DFT results

PdSe (F-43m) by LDA (remark: doubtful: it includes the strain energy of another functional's geometry) -> energy relative to the P42/m structure 256.4 meV/atom
hexagonal Ni2Ge (P63/mmc), with the lattice vectors of Ni2In by rev-vdW-DF2 -> density of states within about 0.2 eV of the Fermi level 0.804 states/eV per atom, largest spin moment on one atom 0.000 μB
triclinic CHfSiO6 (P1) by GGA-PBEsol -> volume 12 Å³ per atom
orthorhombic BaSrRu2O6 (Amm2) by GGA-PBEsol -> lattice constant a 7.461 Å, lattice constant b 3.247 Å, lattice constant c 10.32 Å, density 6.946 g/cm³, mean distance to the nearest neighbour 2.109 Å, shortest distance from Sr to its first shell of neighbours 2.528 Å
monoclinic NaAgH2O2 (Pm) by GGA-PBEsol -> volume 10 Å³ per atom
orthorhombic VTi3Si4 (Pmmm) by GGA-PBEsol -> volume 14 Å³ per atom
orthorhombic BPO4 (I222), +1.5% [100] uniaxial strain by PBE+D3(BJ) -> energy relative to the unstrained cell 3.605 meV/atom, uniaxial stress, positive in tension 7.042 GPa
tetragonal PbTiO3 (P4/mbm) by LDA+U -> calculated band gap 2.0 eV
trigonal Ca2Cl3Br (P3m1) by PBE+D3(BJ) -> density 2.579 g/cm³, mean distance to the nearest neighbour 2.768 Å, lattice constant a 4.112 Å, lattice constant c 11.71 Å, mean distance from the Ca site to its 6 nearest neighbours 2.780 Å
SnSiO4 (I41md) by GGA-PBEsol -> mean electronic relative permittivity 4.023, long-wavelength refractive index (mean over directions) 2.006, birefringence (extraordinary less ordinary index) 0.081
rhombohedral CdZnAsI (R3m), under biaxial strain of -2% in the (0001) plane by PET-OMAD-S (machine-learned potential) -> energy relative to the unstrained cell 7.935 meV/atom, mean in-plane stress, positive in tension -2.193 GPa
hcp Ir (P63/mmc), under biaxial strain of +2% in the (0001) plane by PET-MAD-S 1.6 (machine-learned potential) (remark: without LO-TO splitting) -> highest zone-center phonon frequency 205 cm⁻¹
monoclinic HfSnS2Se2 (Pm) by rev-vdW-DF2 -> volume 25 Å³ per atom
B2 MnPd (Pm-3m) by LDA (VWN) -> largest spin moment on one atom 3.684 μB [expt.: MnPd (P4/mmm): ordered moment = 4.4 μB (for Mn, neutron diffraction)]
BiSbS3, ultrathin sheet by PET-OMat-S (machine-learned potential) -> lowest optical phonon at the zone centre (negative if imaginary) 41.86 cm⁻¹
Nb2Mo2S7Se (P3m1) by PET-OMat-S (machine-learned potential) (remark: doubtful: it includes the strain energy of another functional's geometry) -> formation energy -0.9 eV per atom